DFT results

| Compound | System | Functional | Remark | Result |
|---|---|---|---|---|
| hydroxylated rutile SnO2(110), with 4.7 terminal OH and 4.7 bridging OH per nm² | bis(ethylcyclopentadienyl)ruthenium adsorbed, 1.29 nm² cell | transition-state theory on r²SCAN+rVV10 | not checked against measurements; an electron probably moves on adsorption; sensitive to the slab's thickness | Arrhenius activation energy of molecular desorption (250 °C) 0.79 eV; log10 of the prefactor of molecular desorption in s⁻¹ (250 °C) 17.4; log10 of the rate constant of molecular desorption in s⁻¹ (150 °C) 7.9; log10 of the rate constant of molecular desorption in s⁻¹ (250 °C) 9.7; log10 of the rate constant of molecular desorption in s⁻¹ (350 °C) 10.9; log10 of the rate constant of molecular desorption in s⁻¹ (450 °C) 11.8 |
| clean (111) facet of Cu | reaction [C6H6N]* + Si2Cl6 → Cl* + [C6H6N]Si(SiCl3)Cl2 at a full inhibitor layer of aniline (bound by aniline → C6H6N* + ½ H2; 5.4 per nm²), surface cell area 1.48 nm², p = 10 Pa | transition-state theory on r²SCAN+rVV10 | not checked against measurements; a surface atom is drawn up, over an unknown barrier; with estimated vibrations | Arrhenius activation energy of desorption of the gaseous product (400 °C) 0.85 eV; log10 of the prefactor of desorption of the gaseous product in s⁻¹ (400 °C) 18.1; log10 of the rate constant of desorption of the gaseous product in s⁻¹ (400 °C) 11.7 |
| clean (110) facet of W | reaction MoO2(acac)2 → C10H13MoO6* + H* (by C-H scission; MoO2(acac)2 = bis(acetylacetonato)dioxomolybdenum) at a full inhibitor layer of acetic acid (bound by AcOH → C2H3O2* + ½ H2; 7.4 per nm²), less one molecule per cell,, surface cell area 1.48 nm², p = 10 Pa | transition-state theory on r²SCAN+rVV10 | not checked against measurements; with estimated vibrations | log10 of the prefactor of the reaction from the adsorbed state in s⁻¹ (250 °C) 8.8; log10 of the rate constant of the reaction from the adsorbed state in s⁻¹ (250 °C) -3.7 |
| amorphous SiO$_2$ film surface with an areal OH density of 4.1/nm² | reaction O-[C3H9Si]* + SiH2I2 → O-SiH2I* + [C3H9Si]I at a full inhibitor layer of (dimethylamino)trimethylsilane (bound by SiMe3(NMe2) + H* → SiC3H9* + C2H7N; 2.8 per nm²), supercell area of 1.45 nm² | rev-vdW-DF2//r²SCAN+rVV10 | not checked against measurements; one patch of a glass that a learned potential made; the slab has a lower form | transition-state energy (relative to the separated reactants) 1.87 eV; activation barrier (from the adsorbed state) 2.26 eV; reaction energy (from the separated reactants to the adsorbed products) 0.13 eV; reaction energy (from the separated reactants to the separated products) 0.20 eV |
| clean (0001) facet of Ru | reaction C4H11O3Si* + H2 → Si(nBu)(OH)3 + H* at a full inhibitor layer of butyltrihydroxysilane (bound by Si(nBu)(OH)3 → SiC4H11O3* + ½ H2; 5.1 per nm²), surface cell area 1.57 nm², p = 10 Pa | transition-state theory on r²SCAN+rVV10 | this method missed its lab check on layers' densities and losses; other bonds change too | log10 of the net rate per site in s⁻¹, ignoring competing reactions (150 °C) -10.8; log10 of the net rate per site in s⁻¹, ignoring competing reactions (250 °C) -6.3; log10 of the net rate per site in s⁻¹, ignoring competing reactions (350 °C) -3.3; log10 of the net rate per site in s⁻¹, ignoring competing reactions (450 °C) -1.2 |
| bare TiN(100) | reaction [C3H5O]* + Ru(EtCp)2 → EtCp* + [C3H5O]Ru(EtCp)* (Ru(EtCp)2 = bis(ethylcyclopentadienyl)ruthenium) at a full inhibitor layer of acetone (bound by acetone → C3H5O* + ½ H2; 3.4 per nm²), 1.78 nm² cell, gas at 10 Pa | transition-state theory on rev-vdW-DF2//r²SCAN+rVV10 | not checked against measurements; from a constrained structure, not a true saddle; with estimated vibrations | Arrhenius activation energy of the reaction from the adsorbed state (250 °C) 4.84 eV; log10 of the rate constant of the reaction from the adsorbed state in s⁻¹ (250 °C) -33.2; log10 of the reaction probability per collision (250 °C) -46.6 |
| clean (111) facet of Pt | reaction [C5H4N]* + MoO2Cl2 → Cl* + [C5H4N]MoO2Cl* at a full inhibitor layer of pyridine (bound by pyridine → C5H4N* + ½ H2; 4.2 per nm²), supercell area of 1.67 nm² | r²SCAN+rVV10 | an unconfirmed saddle | reacting Mo-N distance at the transition state 2.59 Å; reacting Mo-Cl distance at the transition state 2.53 Å; reacting Cl-Pt distance at the transition state 2.43 Å |
| hydroxyl-covered ($\bar{1}$11) face of monoclinic-phase HfO$_2$ with 2.3 singly coordinated and 2.3 bridging OH species per nm² | reaction [C6H6N]* + MoCl5 → Cl* + [C6H6N]MoCl4 at a full inhibitor layer of aniline (bound by aniline + OH* → C6H6N* + H2O; 4.6 per nm²), supercell area of 1.31 nm² | r²SCAN+rVV10 | an unconfirmed saddle | Bader charge of the reacting Hf atom at the transition state 2.70 e |
| Mo(110), with half a layer of O in threefold hollows (2×1) | MoO2Cl2 adsorbed on a full inhibitor layer of butanethiol (bound by BuSH → C4H9S* + ½ H2; 5.0 per nm²), less one molecule per cell,, 1.82 nm² cell, gas at 10 Pa | transition-state theory on r²SCAN+rVV10 | not checked against measurements; the reference layer relaxed to a lower form; with estimated vibrations | log10 of the equilibrium fractional coverage by the intact molecule, ignoring reactions (400 °C) -8.3 |
| amorphous Al2O3 with 7.2 OH per nm² | reaction [C8H18O3P]* + Mo(CO)6 → [C8H18O3P]Mo(CO)5* + CO at a full inhibitor layer of octylphosphonic acid (bound by OctPO3H2 → OctPO3H2*; 4.5 per nm²), less one molecule per cell,, 1.11 nm² cell, gas at 10 Pa | transition-state theory on HSE06-D3(BJ)//r²SCAN+rVV10 | not checked against measurements; one patch of a glass that a learned potential made; the reference layer relaxed to a lower form; the slab has a lower form; with estimated vibrations | Arrhenius activation energy of the reaction from the adsorbed state (250 °C) 1.90 eV; log10 of the rate constant of the reaction from the adsorbed state in s⁻¹ (250 °C) -6.1; log10 of the reverse rate constant in s⁻¹ (250 °C) 11.2; log10 of the reaction probability per collision (250 °C) -17.6 |